formula	space group	method	remark	result
Mg$_{4}$Ag$_{5}$Cd	P4/mmm	DFT-PBE	-	density of electronic states g(E) within roughly 0.2 eV on either side of the Fermi level 0.281 states/eV per atom
bcc Fe	-	DFT (LDA)	doubtful	density of electronic states g(E) within roughly 0.4 eV on either side of the Fermi level 0.988 states/eV per atom